[DFT (r2SCAN)] BaCa in Fd-3m: mean Ba Bader volume = 46.9 Å3, mean Ca Bader volume = 51.9 Å3
[DFT (r2SCAN)] Co2Al2Ge in P-3m1: N(E_F) = 0.59 per eV per atom
[r2SCAN+rVV10] ZnGaSb2 in I-42d: reflectance at 450 nm = 29 %, reflectance at 550 nm = 23 %, reflectance at 633 nm = 13 %, reflectance at 650 nm = 15 %
[r2SCAN+rVV10] CsAgB2Cl8 in P-3: centre of gravity of the occupied Cl 3p states with respect to the top of the valence band = -2.49 eV
[r2SCAN+rVV10] La4PtSe2S in P2/m: color coordinate L* = 50, color coordinate a* = 22, CIELAB b* = -5, CIELAB chroma C* = 22
[DFT (r2SCAN)] Ni24Pt5 in I-43m: cell volume per atom = 11.5 A^3/atom
[r2SCAN+rVV10] TeSe2 in P21/c: cell volume per atom = 30.0 A^3/atom
[r2SCAN+U] Li5Ni7O12 in C2: conduction-band density-of-states effective mass = 4.8 m_0, effective density of states in the conduction band at 300 K = 2.6e+20 cm^-3, gap to the next-higher conduction band in the same spin channel = 0.39 eV, energy of the opposite-spin conduction band minimum above the CBM = 0.09 eV, effective mass of holes = 1.9 m_0, DOS effective mass m*_DOS (holes) = 2.6 m_0
[DFT (r2SCAN)] Mg4CoZn in I4/mcm: formation energy = 0.07 eV per atom
[r2SCAN+rVV10] Cr(O2)F4 in P-1: elastic stiffness constant C44 = 3.5 GPa, elastic stiffness constant C55 = 3.3 GPa, elastic stiffness constant C66 = 8.3 GPa, elastic stiffness constant C14 = 0.8 GPa, elastic stiffness constant C15 = -0.3 GPa, elastic stiffness constant C16 = 0.2 GPa
[DFT (r2SCAN)] WFe2Zn in Fm-3m: interband imaginary permittivity ε″ at 3 eV = 26, interband imaginary permittivity ε″ at 5 eV = 7.8
[DFT (r2SCAN)] PbNb2F11 in Ibam: spin polarization P of the electric current = 100 %
[DFT (r2SCAN)] Ca2YRh4Sb3 in P-4m2: minimum rhodium–antimony bond distance d_min = 2.54 Å, minimum yttrium–rhodium bond distance d_min = 2.75 Å, minimum calcium–antimony bond distance d_min = 3.30 Å
[DFT (r2SCAN)] LaCoIn2 in Cmcm: formation energy = -0.35 eV per atom
[DFT (r2SCAN)] FeSiP6 in C2/m: absorption cross section per unit volume of a small sphere in water from 400 to 700 nm = 4.5 μm²/μm³, absorption cross section per unit volume of a small sphere in water from 700 to 1350 nm = 0.93 μm²/μm³
[DFT (r2SCAN)] CoRhAs in P4/nmm: formation energy = -0.26 eV per atom